Calculated properties

interstitial oxygen in the asymmetric Σ75 52.2° grain boundary (3 -4 0)/(2 -11 10) of body-centred cubic molybdenum, site ranked 58 of 142 from the most stable by a learned potential, 0.67 solute atoms per nm² by r2SCAN + Landauer transport (remark: this method missed its lab check on pure metals' clean boundaries; it moved off that site as it relaxed) -> specific resistance added to the clean boundary's 0.021 fΩ m², specific resistance 0.965 fΩ m², mean electron reflection probability (incident from the (3 -4 0) grain) 53.6 %, mean electron reflection probability (incident from the (2 -11 10) grain) 52.8 %, Landauer conductance per area 0.5512 ×10¹⁵ S/m²